Calculated properties

clean Ru(0001), (2,4-dimethylpentadienyl)(ethylcyclopentadienyl)ruthenium adsorbed on a full inhibitor layer of ethanol (bound by EtOH → C2H5O* + ½ H2; 5.7 per nm²), 1.57 nm² surface unit cell / r²SCAN+rVV10 (remark: not checked against measurements) / E_ads of the molecule (negative = bound) -0.61 eV
bare TiN(100), tricarbonyl(trimethylenemethane)ruthenium adsorbed on a full inhibitor layer of benzaldehyde (bound by benzaldehyde → benzaldehyde*; 2.2 per nm²), less one molecule per cell,, 1.78 nm² cell / r²SCAN+rVV10 (remark: not checked against measurements) / E_ads of the molecule (negative = bound) -1.04 eV
clean Cu(100), MoCl5 adsorbed, 1.01 nm² surface unit cell / optB88-vdW//r²SCAN+rVV10 (remark: not checked against measurements) / E_ads of the molecule (negative = bound) -3.24 eV
amorphous HfO2 with 6.7 OH per nm², tetrakis(dimethylamido)hafnium adsorbed on a full inhibitor layer of acetic acid (bound by AcOH + OH* → C2H3O2* + H2O; 6.7 per nm²), less one molecule per cell,, 1.19 nm² cell / rev-vdW-DF2//r²SCAN+rVV10 (remark: not checked against measurements; one patch of a glass that a learned potential made) / E_ads of the molecule (negative = bound) -0.78 eV
a-SiO2 with an OH site density of 4.1 sites/nm², MoO2Cl2 adsorbed on a full inhibitor layer of octylphosphonic acid (bound by OctPO3H2 + OH* → PC8H18O3* + H2O; 4.1 per nm²), 1.45 nm² surface unit cell / optB88-vdW//r²SCAN+rVV10 (remark: not checked against measurements; one patch of a glass that a learned potential made; the slab has a lower form) / E_ads of the molecule (negative = bound) -0.63 eV
clean W(110), MoOCl4 adsorbed on a full inhibitor layer of butanethiol (bound by BuSH → C4H9S* + ½ H2; 6.1 per nm²), 1.48 nm² surface unit cell / rev-vdW-DF2//r²SCAN+rVV10 (remark: not checked against measurements; the adsorbed precursor is ionized, so this holds only at about one per cell) / E_ads of the molecule (negative = bound) -1.55 eV